First-principles data

RhSb3Se6S2 [C2/m] / r2SCAN+D3(BJ) / average nearest-neighbor distance around S (CN = 3) 2.542 Å / average nearest-neighbor distance around Se (CN = 3) 2.681 Å
CrWCN [P3m1], (11-20) surface, 5.6 Å film / MACE-MPA-0 (machine-learned potential) / surface energy 2.54 J/m2
In2Al2N3P [Pm], neutral antisite indium on the phosphorus sublattice (InP), 32-atom cell, μ_i = μ_i(pure element) / DFT (PBEsol) / defect formation energy 1.10 eV
Ni5Cu6(001) surface [C2/m], 10.7 Å thick film / MS-PBEl / WF 4.27 eV